Simulation summary

formula & symmetry & case & theory & remark & result & observed \\
\hline
FeRh2In & P4/mmm & - & SevenNet-l3i5 (machine-learned potential) & doubtful: it relaxed to a cell whose proportions differ from the given one's by over 8% & average volume per atom 15.5 Å³ per atom & - \\
AlInMgO$_4$ & Imma & - & r2SCAN+D3(BJ) & - & effective mass of electrons 0.33 mₑ & - \\
LiAuSi2 & P-6m2 & - & PET-MAD-S 1.6 (machine-learned potential) & - & enthalpy of formation 0.49 eV per atom & - \\
AuTa & Cmme & - & DFT (r2SCAN) & - & maximum distance from Ta to its first-shell neighbors 3.072 Å & - \\
B6C & R-3m & - & DFT (r2SCAN) & - & density of electronic states g(E) within roughly 0.4 eV on either side of the Fermi level 0.137 states/eV per atom & - \\
Mg$_3$SeTe$_3$Zn & Cm & under biaxial strain of +1.5% in the (100) plane & hybrid DFT (HSE06) & - & a-axis lattice constant 14.55 Å; b-axis lattice constant 4.488 Å; length of lattice vector c 7.779 Å; density 3.984 g/cm³; average distance from each atom to its closest neighbor 2.660 Å; shortest center-to-vertex distance in the Se coordination polyhedron 2.545 Å & - \\
21R-SiC & R3m & +3.6% uniaxial strain along [1-100] & hybrid DFT (HSE06) & - & calculated E$_g$ (direct) 3.814 eV & unstrained SiC (cubic, F-43m): smallest direct gap 6.0 eV (300 K) \\
Al$_8$Ca$_3$La & P3m1 & - & r2SCAN+SOC & - & density of electronic states g(E) within roughly 0.4 eV on either side of the Fermi level 0.483 states/eV per atom & - \\
Co$_5$Fe & P-62m & - & optB88-vdW & - & magnetic moment per atom 1.67 μB/atom & - \\
CaSbAsO6 & P312 & - & DFT (PBEsol) & - & wavenumber of the lowest-lying optical phonon at the Brillouin zone centre (negative if imaginary) 153.7 cm^-1; mean electronic dielectric constant ε$_∞$ 3.672; isotropic average of the lattice thermal conductivity tensor at 300 K 10.13 W/(m K); 300 K lattice thermal conductivity (LTC) transverse to the c axis 12.65 W/(m K); c-axis component of the lattice thermal conductivity tensor at 300 K 5.085 W/(m K); isotopically pure lattice thermal conductivity κ$_{pure}$ at 300 K, averaged over x, y and z 10.21 W/(m K) & - \\
FeGaLa$_2$O$_6$ & R-3 & - & DFT (LDA) & not the ground state; doubtful & directional harmonic mean hole mass ⟨1/m$_h$*⟩⁻¹ 1.082 mₑ & - \\
tetragonal MoO$_2$ & - & +3.6% shear, axes [110] and [001] & PBEsol+SOC & - & magnetic moment per atom 0.64 μB/atom & - \\
CaCl$_4$ & P-1 & - & PBE0 & - & calculated band gap 4.72 eV & - \\
Ru$_2$Sc$_3$Tl & P4/mmm & - & DFT (PBEsol) & - & bulk modulus B$_0$ 113 GPa & - \\
GaPdV$_2$ & P4/mmm & - & DFT (r2SCAN) & - & enthalpy of formation -0.30 eV per atom & - \\
CrMo$_2$Ru$_6$Si$_3$ & Immm & - & DFT (r2SCAN) & doubtful: it relaxed to a cell whose proportions differ from the given one's by over 8% & magnetic moment per atom 0.42 μB/atom & - \\
LiInS2 & I4/mcm & - & DFT (PBEsol) & - & effective mass of electrons 0.27 mₑ & - \\
CdInAsS & R3m & - & MACE-MPA-0 (machine-learned potential) & - & Voigt–Reuss–Hill shear modulus 19.50 GPa; isotropic Young's modulus in the Voigt–Reuss–Hill (VRH) scheme 52.09 GPa; c$_{11}$ 80.70 GPa; c$_{12}$ 37.81 GPa; c$_{13}$ 34.79 GPa; c$_{33}$ 101.8 GPa & - \\
AlN$_4$Sc$_2$Y & Cmmm & under biaxial strain of +2.4% in the (010) plane & PBEsol on HSE06 bands + spin-orbit coupling & doubtful & μ$_n$ (directional avg., T = 300 K) 445.9 cm²/Vs; mean μ$_e$ in the strained plane at 300 K 578.1 cm²/Vs; electron mobility perpendicular to the strained plane at 300 K 181.7 cm²/Vs & - \\
S$_3$Se$_3$Sn$_2$Ti & P3m1 & pressurized to 0.5 GPa & PBEsol+DMFT & - & maximum long-time d-shell magnetic moment in the paramagnetic phase 0.054 μB; maximum equal-time d-shell moment 1.433 μB & - \\
N$_6$NbZr$_5$ & P-6m2 & - & AM05 & - & density of electronic states g(E) within roughly 0.4 eV on either side of the Fermi level 0.297 states/eV per atom & - \\
CaAg2S2 & I41/amd & - & DFT (PBEsol) & - & c$_{33}$ 135.2 GPa; c$_{44}$ 15.81 GPa; Poisson's ratio (Hill) 0.328; longitudinal sound speed in the polycrystalline material 3.893 km s⁻¹; v$_t$ (polycrystal) 1.968 km s⁻¹; Debye temperature from elastic wave velocities 239.2 K & - \\
chalcopyrite P$_2$SnZn & - & under biaxial strain of +0.8% in the (100) plane & DFT (r2SCAN) & without LO-TO splitting & top zone-centre optical mode 352 cm^-1 & - \\
AlCoIrTi & F-43m & pressurized to 4 GPa & WC & doubtful: the average over energy may be far from the value at the Fermi level itself, and can even change the other way & density of electronic states g(E) within roughly 0.2 eV on either side of the Fermi level 0.382 states/eV per atom; spin polarization P close to the Fermi level 72.96 % & - \\
GeS$_2$Se$_4$Sn$_2$ & P3m1 & with the lattice vectors of NbSn$_2$S$_2$Se$_4$ & DFT (LDA) & doubtful: the gap is so narrow that the bands may be crossed or inverted & calculated E$_g$ (direct) 0.458 eV & - \\
GeNbW & P-62m & - & DFT (r2SCAN) & - & average volume per atom 16.0 Å³ per atom & - \\
Sn3S2Te4 & P3m1 & - & hybrid DFT (HSE06) & - & calculated band gap 0.00 eV & - \\
S$_3$SiTl & P-31m & +1.5% (0001) biaxial strain, out-of-plane dimension fixed & PET-OMAD-S+D3(BJ) (machine-learned potential) & without LO-TO splitting & top zone-centre optical mode 532 cm^-1 & - \\
Hg4MgZnSe4Te2 & C222 & - & vdW-DF-cx & - & ω$_{max}$(Γ) of the simulation cell 272.2 cm^-1 & - \\
TaRu3Si2 & P4/mmm & - & PET-OMat-S (machine-learned potential) & without LO-TO splitting & top zone-centre optical mode 402 cm^-1 & - \\
Be$_6$S$_2$Se$_5$Zn & R3m & - & hybrid DFT (HSE06) & - & average volume per atom 17.1 Å³ per atom & - \\
BeCdS$_4$Zn$_2$ & Cm & - & DD-RSH-CAM & - & calculated E$_g$ (direct) 3.808 eV & - \\